Computed values

monoclinic C3 Ge1 Si3 Sn5 (space group Cm), +2% biaxial (010) strain at constant perpendicular cell length / DFT (PBEsol) / lowest zone-center optical phonon frequency (negative if imaginary): 70.07 cm-1
Hf5ZrO6 (space group P-6), +1.5% shear strain between [1-100] and [0001] / HSE06 hybrid DFT / energy relative to the unstrained structure: 1.298 meV per atom / shearing stress (τ): 2.222 GPa
hexagonal O3 Pd1 Sr1 (space group P6322) / SG4 / theoretical VBM–CBM gap: 1.6 eV
rhombohedral Cl6 Cu2 Te1 (space group R-3) / r2SCAN+D3(BJ) (remark: doubtful) / hole effective mass m_h* harmonically averaged over directions: 3.610 m0
monoclinic C1 O1 Sn4 (space group P2/m) / HSE06 hybrid DFT / density of states N(E) averaged over approximately E_F ± 0.2 eV: 0.251 states/eV per atom / Voigt–Reuss–Hill shear modulus: 16.29 GPa / Young's modulus (Voigt–Reuss–Hill average): 43.69 GPa / Poisson's ratio (Voigt–Reuss–Hill average): 0.341 / longitudinal wave velocity of the polycrystalline aggregate: 3.099 km s⁻¹ / transverse acoustic velocity v_T in polycrystalline form: 1.522 km s⁻¹
monoclinic Ca3 Cl3 S2 Se1 Tl3 (space group Cm), under uniaxial strain of -2% in the [100] direction / r2SCAN+rVV10 / theoretical VBM–CBM gap: 2.8 eV
tetragonal Al5 As3 P2 (space group I-4m2), (110)-plane biaxial strain: +2% / DFT (PBEsol) (remark: without LO-TO splitting) / maximum zone-center phonon frequency (no LO-TO splitting): 434 cm-1
Nb2Pd (space group I4/mcm), on the lattice of Nb2Ni / HSE12 / theoretical VBM–CBM gap: 0.0 eV
BaCa2Br6 (space group P-31m), -1.2% uniaxial strain along [0001] / DFT (PBEsol) / volume: 35 Å³ per atom
theta-MnN (space group I4/mmm), +1.5% uniaxial strain along [110] / HSE06 hybrid DFT / net spin moment: 0.0 Bohr magnetons per atom
triclinic S2 Se2 Te1 Ti1 (space group P-1), (100)-plane biaxial strain: +2.4% / rVV10 / lowest zone-center optical phonon frequency (negative if imaginary): -104.0 cm-1
Ag2CdSnS2Se2 (space group Fmm2) / r2SCAN meta-GGA / lattice parameter along the a axis: 8.201 Å / length of lattice vector b: 8.413 Å / c: 12.16 Å / D_calc: 5.293 g/cm3 / average nearest-neighbor distance: 2.506 Å